- wurtzite GaN with Gd on 33.3% of the cation sites, (0001) film at -2% biaxial strain, one quasi-random Ga32Gd16N48 cell, uniform polarization reversal through the layered hexagonal structure: r2SCAN+rVV10 (remark: this method missed its lab check; real films switch at far lower fields) intrinsic E$_c$ from the steepest slope of the path (forward) 38.0 MV/cm, intrinsic coercive field from the maximum slope of the switching path, backward 37.6 MV/cm
- shorted MFM stack of CoAl(110)/o-ZrO$_2$(001) (Pca21)/CoAl(110), single-domain film of 8 cation layers, sharp interfaces, CoAl (CsCl structure) strained to the film lattice, P relative to cubic fluorite: RPBE on r2SCAN+rVV10 geometries (remark: not checked against measurements; the electrode is strained by up to 6.5%; sensitive to spin) E$_⊥$ in the film (normal to the film plane, negative if opposing P) 6.0 MV/cm